gaseous Se(OH)⁻ (singlet, anion of: hydroxoselenium) was studied in ωB97X-D3(BJ), where its Hirshfeld atomic charge of Se equals -0.71 e and its hydroxo ligand Hirshfeld charge q(OH) equals -0.29 e.
Within ωB97X-D3(BJ), gaseous SeH(SiH3)⁺ (doublet, cation of: hydrido(silyl)selenium) is found to have a Hirshfeld atomic charge of Se of 0.47 e, a partial charge (Hirshfeld) of the lone H on central Se of 0.13 e, a q_Hirshfeld(SiH3) of 0.41 e, a Hirshfeld spin population ρ_spin(Se) of 0.91, a Hirshfeld atomic spin population of the lone hydrogen atom on the central selenium of 0.02 and a silyl Hirshfeld spin population of 0.07.
gaseous SeMe(CF3)⁻ (doublet, in loosely held pieces, anion of: methyl(trifluoromethyl)selenium) was studied in ωB97X-D3(BJ), where its Hirshfeld atomic charge of Se equals -0.57 e and its Hirshfeld spin population ρ_spin(Se) equals 0.00.
Within ωB97X-D3(BJ), gaseous SeEtCl⁺ (doublet, cation of: chloro(ethyl)selenium) is found to have a Hirshfeld atomic charge of Se of 0.58 e, a Hirshfeld (stockholder) charge of the coordinated ethyl group of 0.26 e, a Hirshfeld atomic charge of Cl of 0.17 e, a Hirshfeld spin population ρ_spin(Se) of 0.74, a Hirshfeld spin density on the ethyl group of 0.07 and a Hirshfeld spin population ρ_spin(Cl) of 0.19.
Within ωB97X-D3(BJ), gaseous SeMe(NHMe)⁻ (doublet, in loosely held pieces, anion of: methyl(methylamido)selenium) (remark: the ion is at best metastable) is found to have a Hirshfeld atomic charge of Se of -0.64 e and a Hirshfeld spin population ρ_spin(Se) of 0.00.
gaseous SeCl(NMe2)⁺ (doublet, cation of: chloro(dimethylamido)selenium) was studied in ωB97X-D3(BJ), where its Hirshfeld atomic charge of Se equals 0.48 e, its Hirshfeld atomic charge of Cl equals 0.09 e, its sum of Hirshfeld atomic charges in the dimethylamido ligand equals 0.43 e, its Hirshfeld spin population ρ_spin(Se) equals 0.39, its Hirshfeld spin population ρ_spin(Cl) equals 0.06 and its Hirshfeld spin pop. on NMe2 equals 0.55.
Within ωB97X-D3(BJ), gaseous Se(vinyl)Cl⁺ (doublet, cation of: chloro(vinyl)selenium) is found to have a Hirshfeld atomic charge of Se of 0.54 e, a Hirshfeld partial charge on the CH=CH2 group of 0.33 e, a Hirshfeld atomic charge of Cl of 0.13 e, a Hirshfeld spin population ρ_spin(Se) of 0.58, a Hirshfeld spin population of the vinyl group of 0.29 and a Hirshfeld spin population ρ_spin(Cl) of 0.13.
Within ωB97X-D3(BJ), gaseous SeEtCl⁻ (doublet, anion of: chloro(ethyl)selenium) is found to have a Hirshfeld atomic charge of Se of -0.23 e, a Hirshfeld (stockholder) charge of the coordinated ethyl group of -0.18 e, a Hirshfeld atomic charge of Cl of -0.59 e, a Hirshfeld spin population ρ_spin(Se) of 0.70, a Hirshfeld spin density on the ethyl group of 0.05 and a Hirshfeld spin population ρ_spin(Cl) of 0.25.
gaseous SeO2Br2⁻ (doublet, anion of: dibromodioxoselenium) was studied in ωB97X-D3(BJ), where its Hirshfeld atomic charge of Se equals 0.47 e, its Hirshfeld charge per O atom equals -0.40 e, its Hirshfeld charge per Br atom equals -0.34 e, its Hirshfeld spin population ρ_spin(Se) equals 0.19, its Hirshfeld spin density on each oxygen atom equals 0.07 and its Hirshfeld spin density on each bromine atom equals 0.34.
gaseous Se(NHMe)2 (name: bis(methylamido)selenium) was studied in ωB97X-D3(BJ), where its Hirshfeld atomic charge of Se equals 0.13 e and its Hirshfeld charge on each methylamido ligand equals -0.06 e.
Within ωB97X-D3(BJ), gaseous Se(vinyl)⁻ (singlet, anion of: vinylselenium) is found to have a Hirshfeld atomic charge of Se of -0.63 e and a Hirshfeld partial charge on the CH=CH2 group of -0.37 e.
gaseous SeH(tBu) (name: (tert-butyl)hydridoselenium) was studied in ωB97X-D3(BJ), where its Hirshfeld atomic charge of Se equals -0.06 e, its partial charge (Hirshfeld) of the lone H on central Se equals 0.03 e and its t-butyl Hirshfeld charge equals 0.02 e.